When CaLi$_{2}$As$_{2}$ (P-3m1) is calculated with AM05 (remark: doubtful: it includes the strain energy of another functional's geometry), the formation enthalpy is -0.5 eV atom⁻¹. When Mg$_{4}$Pt$_{3}$AuGa$_{2}$ (C2) is calculated with DFT-PBEsol, the average volume per atom is 18 Å^3/atom. We ran DFT-HSE06 on In$_{2}$Al$_{2}$N$_{3}$P (Cm) and found that its calculated smallest direct gap is 0.581 eV. We ran MS2 on Sr2AgGa (P4/mmm) and found that its formation enthalpy is -0.2 eV atom⁻¹. We ran vdW-DF3-opt1 on K$_{2}$InH$_{5}$ (P4/mmm) and found that its electron band mass is 0.40 mₑ. We ran DFT-PBEsol on Pb$_{4}$MgSe$_{4}$Te (Imm2) (using the Hg$_{4}$MgSe$_{4}$Te cell parameters) and found that its calculated energy band gap is 0.0 eV. When ZnSnP$_{2}$ (zinc tin diphosphide) (R3m) is calculated with DFT-PBEsol, the lowest Γ-point phonon frequency excluding acoustic modes (imaginary reported as negative) is 58.18 cm-1. When InAl3N3As (R3m) (+0.75% biaxial strain in the (0001) plane) is calculated with DFT-PBEsol, the average volume per atom is 14 Å^3/atom. When RhCu$_{2}$Ga (P4/mmm) is calculated with DFT-PBEsol, the electron-phonon resistivity at 300 K is 10 μΩ-cm. When LaAlTe$_{2}$ (Pm) is calculated with DFT-PBEsol, the calculated energy band gap is 0.3 eV. When Rb$_{2}$Cd$_{2}$F$_{4}$BrCl (I4mm) is calculated with r²SCAN+D4, the lowest Γ-point phonon frequency excluding acoustic modes (imaginary reported as negative) is 58.62 cm-1, the ⟨ε$_{∞}$⟩ is 2.455, the orientationally averaged refractive index in the long-wavelength limit is 1.567 and the double refraction (n$_{e}$ − n$_{o}$) is 0.054. We ran r²SCAN+D3(BJ) on ordered ZrTe$_{0.75}$Se$_{1.25}$ (Cm) and found that its formation enthalpy is -1.4 eV atom⁻¹. When ZrTaIr$_{2}$ (Pm) is calculated with DFT-HSE06, the formation enthalpy is -0.9 eV atom⁻¹. When ordered Ge$_{0.5}$Sn$_{0.5}$STe (P3m1) (using the TiSnS$_{2}$Te$_{2}$ cell parameters) is calculated with rVV10, the lowest Γ-point phonon frequency excluding acoustic modes (imaginary reported as negative) is 20.83 cm-1. We ran vdW-DF3-opt1 on SrCa2SSe2 (Immm) and found that its harmonic mean of the directional hole effective masses is 0.452 mₑ, its G$_{H}$ is 35.33 GPa, its Young's modulus E in the Hill approximation is 86.91 GPa, its Poisson's ratio (Voigt–Reuss–Hill average) is 0.230 and its longitudinal acoustic velocity (polycrystalline average) is 5.119 km/s. When LaRu$_{2}$Cu$_{2}$C (P4/mmm) is calculated with DFT-PBEsol, the incompressibility is 175 GPa.